A vacancy of Ge next to interstitial O in diamond-cubic Ge (space group Fd-3m) (at the measured lattice, charge -1, spin 1/2, about Cs symmetry, nucleus: Ge with 4 Ge at 2.45 to 2.49 Å, 7.51 Å from the atom with the most spin) was studied in DD-PBE0 on HSE06 geometries (remark: probably depends on the cell's size; sensitive to the k-mesh; the isotropic part lacks core polarization), where its a_iso(⁷³Ge) equals -14.6 MHz and its uniaxial part (A∥ − A_iso)/2 of the Ge-73 hyperfine tensor equals -0.93 MHz.
Within PBEsol on HSE06 geometries, a missing O atom (VO) in rutile GeO2 (charge +1, spin 1/2, about C2v symmetry, nucleus: Ge with 5 O at 1.78 to 1.85 Å, 3.7 Å from the atom with the most spin) (remark: this charge is never the stable one; the isotropic part lacks core polarization) is found to have an a_iso(⁷³Ge) of -22.0 MHz and a uniaxial part (A∥ − A_iso)/2 of the Ge-73 hyperfine tensor of -1.01 MHz.
Interstitial Fe in zinc-blende SiGe (space group F-43m) (an ordered alloy, charge +1, spin 3/2, about C3v symmetry, nucleus: Ge with 4 Si at 2.40 to 2.44 Å and 1 Fe at 2.84 Å, 2.84 Å from the atom with the most spin, mean of 3 alike) was studied in r2SCAN on HSE06 geometries (remark: the isotropic part lacks core polarization), where its a_iso(⁷³Ge) equals -2.84 MHz and its uniaxial part (A∥ − A_iso)/2 of the Ge-73 hyperfine tensor equals 0.31 MHz.
Within DD-PBE0 on HSE06 geometries, the Ge–vacancy pair (GeSi–VSi) in Si (charge -1, spin 3/2, about C3v symmetry, nucleus: Ge with 3 Si at 2.44 Å, part of the defect, 3.43 Å from the atom with the most spin) (remark: the ground state is unsure; the isotropic part lacks core polarization) is found to have an a_iso(⁷³Ge) of -88.0 MHz and a uniaxial part (A∥ − A_iso)/2 of the Ge-73 hyperfine tensor of -3.50 MHz.
Within PBEsol on HSE06 geometries, B substituting for Si neighboring Ge substituting for Si (BSi–GeSi) in alpha-quartz SiO2 (space group P3221) (charge 0, spin 1/2, about C1 symmetry, nucleus: Ge with 4 O at 1.72 to 1.77 Å, part of the defect, 1.77 Å from the atom with the most spin) (remark: the isotropic part lacks core polarization) is found to have an a_iso(⁷³Ge) of 24.2 MHz and a uniaxial part (A∥ − A_iso)/2 of the Ge-73 hyperfine tensor of 0.35 MHz.
Within r2SCAN on HSE06 geometries, Ge on Ga's site next to a vacancy of Ga in beta-Ga2O3 (space group C2/m) (charge -1, spin 1/2, on the Ga site with 4 O at a mean 1.84 Å and the Ga site with 4 O at a mean 1.84 Å, about Cs symmetry, nucleus: Ge with 6 O at 1.84 to 1.95 Å, part of the defect, 3.82 Å from the atom with the most spin) (remark: this charge is never the stable one; the isotropic part lacks core polarization) is found to have an a_iso(⁷³Ge) of 0.79 MHz and a uniaxial part (A∥ − A_iso)/2 of the Ge-73 hyperfine tensor of -0.06 MHz.
Within r2SCAN on HSE06 geometries, Ge substituting for Si neighboring an interstitial H atom (Ge_Si–H_i) in beta-Si3N4 (charge 0, spin 1/2, about Cs symmetry, nucleus: Ge with 3 N at 1.85 to 1.88 Å, part of the defect and with the most spin) (remark: this charge is never the stable one; the isotropic part lacks core polarization) is found to have an a_iso(⁷³Ge) of -542 MHz and a uniaxial part (A∥ − A_iso)/2 of the Ge-73 hyperfine tensor of -20.8 MHz.
Ge substituting for Si neighboring a missing C atom (GeSi–VC) in 4H-SiC (4H polytype, charge +1, spin 1/2, on the hexagonal site of Si and the quasi-cubic site of C, about Cs symmetry, nucleus: Ge with 3 C at 1.95 to 2.01 Å, part of the defect, 3.12 Å from the atom with the most spin) was studied in r2SCAN on HSE06 geometries (remark: the isotropic part lacks core polarization), where its a_iso(⁷³Ge) equals -90.3 MHz and its uniaxial part (A∥ − A_iso)/2 of the Ge-73 hyperfine tensor equals -7.29 MHz.